Simulation summary

crystal, symmetry, case, method, result
Ta4VC4, I4/m, -, r²SCAN, calculated density 12.88 g/cm³; average distance from each atom to its closest neighbor 2.101 angstrom; unit cell dimension a 6.897 angstrom; unit-cell parameter c 4.459 angstrom; ⟨d⟩ from the V site to its 4 NNs 2.130 angstrom
Y4SnPTe2, Cmmm, "ordered, space group P2/m, 62% unlike pairs", r²SCAN, volume per atom 27.8 Å3/atom
LiSeO2F, P21/m, -, HSE, electron effective mass 2.75 m_e
ordered In0.5Al0.5S, Pnma, -, r2SCAN+rVV10, volume per atom 23.7 Å3/atom